Task: estimate the r²SCAN+D3(BJ) result for ordered Zr0.5Ti0.5SeTe [Pm].
Answer: average volume per atom 26.5 Å³/atom

Q: What does HSE give for Ti8V4Pd3Au intermetallic [Cm]?
A: The calculated band gap E_g is 0.00 eV.

Task: estimate the r²SCAN result for ordered In0.4Ga0.2Al0.4As [Imm2].
Answer: hole eff. mass (directional harmonic avg.) 0.158 m_e

Q: What does HSE give for substitutional La on the Ca site in Na2Li2CaBi2 intermetallic [R-3m] (La doping level: 14.3%)?
A: The calculated largest E_g near the Fermi energy is 0.818 eV and the calculated E_LUMO − E_HOMO is 0.000 eV.

Task: estimate the GGA-PBEsol result for CsIF6 [R-3].
Answer: average volume per atom 19.6 Å³/atom

Task: estimate the r²SCAN result for substitutional Li on the Mg site in Mg2ScNi9 intermetallic [R-3m] (1/6 substitution).
Answer: average DOS within approximately ±0.4 eV of the Fermi level 0.870 states/eV per atom, spin polarisation near the Fermi level -43.07 %, total magnetization of the cell 9.918 μ_B and maximum local spin moment 0.468 μ_B

Task: estimate the GGA-PBEsol result for substitutional Li on the Cu site in L10 AuCu [P4/mmm] (1/16 substitution).
Answer: average DOS within approximately ±0.4 eV of the Fermi level 0.292 states/eV per atom

Q: What does HSE give for the (110) surface of WFe2Al [P4/mmm] (8.1 Å film)?
A: The electron work function is 4.88 eV.

Task: estimate the HSE result for substitutional Ti on the Y site in yttrium silver silicide (YAg2Si2) [I4/mmm] (1/5 substitution).
Answer: average DOS within approximately ±0.4 eV of the Fermi level 0.198 states/eV per atom, spin polarisation near the Fermi level 3.20 % and maximum local spin moment 1.189 μ_B

Task: estimate the WC result for substitutional Al on the Mg site in magnesium titanium indium sulfide (Mg2TiIn3S8) [R-3m] (1/4 substitution).
Answer: average DOS within approximately ±0.4 eV of the Fermi level 0.276 states/eV per atom, spin polarisation near the Fermi level 64.71 %, total magnetization of the cell 2.586 μ_B and maximum local spin moment 1.019 μ_B

Q: What does GGA-PBEsol give for a (101)-oriented surface of Fe3Co4 intermetallic [I4/mmm] (8.3 Å slab)?
A: The average DOS within approximately ±0.2 eV of the Fermi level is 0.843 states/eV per atom, the spin polarisation near the Fermi level is -63.10 % and the maximum local spin moment is 2.951 μ_B.

As measured, FeGe (B20, P213) has a saturation moment per atom of 0.5 μB (bulk, field-saturated helimagnet).
Q: What does GGA-PBEsol give for hexagonal FeGe [P6/mmm]?
A: The magnetization M is 0.63 Bohr magnetons per atom.